Calculated properties

[DFT-HSE06] cubic EuHg (space group Pm-3m), (110) surface plane, 5.4 Å thick film: magnetic moment = 3.7 μ_B/atom
[DFT-r2SCAN] hexagonal RhNi3 (space group P6_3/mmc), (10-10) surface plane, 8.8 Å thick film: magnetic moment = 0.9 μ_B/atom
[DFT-PBEsol] monoclinic NaTmS2O8 (space group P2_1/m), (010) surface plane, 6.9 Å thick film: magnetic moment = 0.2 μ_B/atom
[DFT-r2SCAN] monoclinic Ni6Mn5Fe (space group C2/m) (remark: doubtful: it relaxed to a cell whose proportions differ from the given one's by over 8%): magnetic moment = 2.2 μ_B/atom
[HSE06+D3(BJ)] NpO2F2 (space group R-3m): magnetic moment = 0.2 μ_B/atom
[DFT-r2SCAN] YbNiC2 (space group Amm2) (remark: 4f moments left out): magnetic moment = 0.0 μ_B/atom
[DFT (LDA)] tetragonal CoNi4 (space group I4/m), (001) surface plane, 6.9 Å thick film: magnetic moment = 0.9 μ_B/atom
[DFT-PBEsol] monoclinic Co2Pd4Ni5 (space group C2/m): magnetic moment = 0.8 μ_B/atom
[DFT-r2SCAN] tetragonal MnCo4Ni4 (space group I4/mmm), (100) surface plane, 11.1 Å thick film: magnetic moment = 1.6 μ_B/atom
[BEEF-vdW] FePd5, thin (010)-oriented layer, ≈11-Å-thick layer: magnetic moment = 0.8 μ_B/atom
[DFT-r2SCAN] BiMnO3 (space group Pnma), (100) surface, 11.2 Å film: magnetic moment = 0.8 μ_B/atom
[DFT (LDA)] orthorhombic Cr5Fe3 (space group Cmmm), (010) surface plane, 3.9 Å thick film: magnetic moment = 1.0 μ_B/atom
[DFT-PBEsol] Ni5In (space group Cmmm): magnetic moment = 0.2 μ_B/atom
[DFT-PBEsol] orthorhombic NbAl2Co (space group Fmmm): magnetic moment = 0.2 μ_B/atom
[DFT-HSE06] trigonal Rb2RhF6 (space group P-3m1), (11-20) surface plane, 11.8 Å thick film: magnetic moment = 0.1 μ_B/atom
[DFT-r2SCAN] tetragonal UCu2Si2 (space group I4/mmm), (100) surface plane, 3.9 Å thick film (remark: doubtful: the cell isn't fully relaxed): magnetic moment = 0.6 μ_B/atom